Simulation summary

monoclinic MoO(PO4) (space group Cc) | HSE06 | free path beyond which half of the heat is carried at 300 K by the Boltzmann equation in HSE06: 28.8 nm | share of the heat-carrying phonons' scattering that is by four-phonon collisions at 300 K by the Boltzmann equation in HSE06: 19.5 %